First-principles data

collision-limit rate theory on ωB97M-V//ωB97X-D3(BJ) gives the gas-phase abstraction reaction of Br atoms with SiH$_4$ to give SiH$_3$ and HBr (remark: no saddle was found, and the real rate may be far lower) a log10 of an upper limit on the rate constant (cm³ molecule⁻¹ s⁻¹) at 100 °C in the high-pressure limit of -11.5, a log10 of an upper limit on the rate constant (cm³ molecule⁻¹ s⁻¹) at 200 °C in the high-pressure limit of -10.6, a log10 of an upper limit on the rate constant (cm³ molecule⁻¹ s⁻¹) at 300 °C in the high-pressure limit of -10.0 and a log10 of an upper limit on the rate constant (cm³ molecule⁻¹ s⁻¹) at 400 °C in the high-pressure limit of -9.7.

collision-limit rate theory on PBE0-D3(BJ)//ωB97X-D3(BJ) predicts that the gas-phase reaction MoO2Br2 + Si(OSiH3)3 → MoOBr2 + Si(O)(OSiH3)3 (second reactant: a molecular model of an E′ centre, which is a threefold Si with an unpaired electron; surface modeled: silica) (remark: not checked against measurements; no saddle was found, and the real rate may be far lower; the pair has a much lower bound form, so the molecule may stay on the site instead; the pair may be trapped as a complex) has a log10 of an upper limit on the rate constant (cm³ molecule⁻¹ s⁻¹) at 100 °C in the high-pressure limit of -20.7, a log10 of an upper limit on the rate constant (cm³ molecule⁻¹ s⁻¹) at 200 °C in the high-pressure limit of -18.0, a log10 of an upper limit on the rate constant (cm³ molecule⁻¹ s⁻¹) at 300 °C in the high-pressure limit of -16.3 and a log10 of an upper limit on the rate constant (cm³ molecule⁻¹ s⁻¹) at 400 °C in the high-pressure limit of -15.1.

collision theory for hard spheres 5 Å across gives the gas-phase oxidative addition Ir(EtCp) + HI → IrH(EtCp)I (remark: not checked against measurements; no saddle was found, and the real rate may be far lower; needs a change of spin, so may be far slower; may be far slower at low pressure) a log10 of the upper limit to the high-pressure rate constant (cm³ molecule⁻¹ s⁻¹) for the singlet pathway at 100 °C of -9.6, a log10 of the upper limit to the high-pressure rate constant (cm³ molecule⁻¹ s⁻¹) for the singlet pathway at 200 °C of -9.6, a log10 of the upper limit to the high-pressure rate constant (cm³ molecule⁻¹ s⁻¹) for the singlet pathway at 300 °C of -9.5 and a log10 of the upper limit to the high-pressure rate constant (cm³ molecule⁻¹ s⁻¹) for the singlet pathway at 400 °C of -9.5.

collision theory for hard spheres 5 Å across gives the gas-phase ligand exchange AlF3 + AlH3 → AlHF2 + AlH2F (remark: not checked against measurements; no saddle was found, and the real rate may be far lower; the pair may be trapped as a complex) a log10 of an upper limit on the rate constant (cm³ molecule⁻¹ s⁻¹) at 100 °C in the high-pressure limit of -9.3, a log10 of an upper limit on the rate constant (cm³ molecule⁻¹ s⁻¹) at 200 °C in the high-pressure limit of -9.3, a log10 of an upper limit on the rate constant (cm³ molecule⁻¹ s⁻¹) at 300 °C in the high-pressure limit of -9.2 and a log10 of an upper limit on the rate constant (cm³ molecule⁻¹ s⁻¹) at 400 °C in the high-pressure limit of -9.2.

collision-limit rate theory on PBE0-D3(BJ)//ωB97X-D3(BJ) predicts that the protonolysis reaction RhCl(CO)$_2$ + HN(CH$_3$)$_2$ → Rh(N(CH$_3$)$_2$)(CO)$_2$ + HCl in the gas phase (remark: the same calculation in ωB97M-V missed its lab check on rates; no saddle was found, and the real rate may be far lower; the pair may be trapped as a complex) has a log10 of an upper limit on the rate constant (cm³ molecule⁻¹ s⁻¹) at 100 °C in the high-pressure limit of -19.9, a log10 of an upper limit on the rate constant (cm³ molecule⁻¹ s⁻¹) at 200 °C in the high-pressure limit of -18.0, a log10 of an upper limit on the rate constant (cm³ molecule⁻¹ s⁻¹) at 300 °C in the high-pressure limit of -16.7 and a log10 of an upper limit on the rate constant (cm³ molecule⁻¹ s⁻¹) at 400 °C in the high-pressure limit of -15.8.

collision-limit rate theory on PW6B95-D3(BJ)//ωB97X-D3(BJ) predicts that the gas-phase formation of MoO$_2$(HCOO)F and HF from MoO$_2$F$_2$ and HCOOH by protonolysis (remark: the same calculation in ωB97M-V missed its lab check on rates; no saddle was found, and the real rate may be far lower; a second search found a slower path, over a saddle) has a log10 of an upper limit on the rate constant (cm³ molecule⁻¹ s⁻¹) at 100 °C in the high-pressure limit of -13.0, a log10 of an upper limit on the rate constant (cm³ molecule⁻¹ s⁻¹) at 200 °C in the high-pressure limit of -12.5, a log10 of an upper limit on the rate constant (cm³ molecule⁻¹ s⁻¹) at 300 °C in the high-pressure limit of -12.1 and a log10 of an upper limit on the rate constant (cm³ molecule⁻¹ s⁻¹) at 400 °C in the high-pressure limit of -11.9.

collision-limit rate theory on r²SCAN-D4//ωB97X-D3(BJ) predicts that the gas-phase oxidative addition Ni(CO)3 + SiH2Cl2 → NiH(SiHCl2)(CO)3 (remark: the same calculation in ωB97M-V missed its lab check on rates; no saddle was found, and the real rate may be far lower; may be far slower at low pressure; the bond is only partly broken in the product) has a log10 of an upper limit on the rate constant (cm³ molecule⁻¹ s⁻¹) at 100 °C in the high-pressure limit of -9.7, a log10 of an upper limit on the rate constant (cm³ molecule⁻¹ s⁻¹) at 200 °C in the high-pressure limit of -10.3, a log10 of an upper limit on the rate constant (cm³ molecule⁻¹ s⁻¹) at 300 °C in the high-pressure limit of -10.8 and a log10 of an upper limit on the rate constant (cm³ molecule⁻¹ s⁻¹) at 400 °C in the high-pressure limit of -11.3.

collision theory for hard spheres 5 Å across gives the gas-phase oxidative insertion of Rh(acac) into SiH$_4$ to give RhH(SiH$_3$)(acac) (acac: acetylacetonate) (remark: not checked against measurements; no saddle was found, and the real rate may be far lower; needs a change of spin, so may be far slower; may be far slower at low pressure) a log10 of the upper limit to the high-pressure rate constant (cm³ molecule⁻¹ s⁻¹) for the singlet pathway at 100 °C of -9.4, a log10 of the upper limit to the high-pressure rate constant (cm³ molecule⁻¹ s⁻¹) for the singlet pathway at 200 °C of -9.3, a log10 of the upper limit to the high-pressure rate constant (cm³ molecule⁻¹ s⁻¹) for the singlet pathway at 300 °C of -9.3 and a log10 of the upper limit to the high-pressure rate constant (cm³ molecule⁻¹ s⁻¹) for the singlet pathway at 400 °C of -9.2.